{"formula": "ScGe₂SbSe₅", "sg": "No. 156", "xc": "rev-vdW-DF2", "remark": "doubtful", "electron effective mass m* [m_0]": 0.58}
{"formula": "Ta₂Nb₄O₁₅", "sg": "No. 8", "xc": "r²SCAN", "remark": "doubtful", "electron effective mass m* [m_0]": 1.31}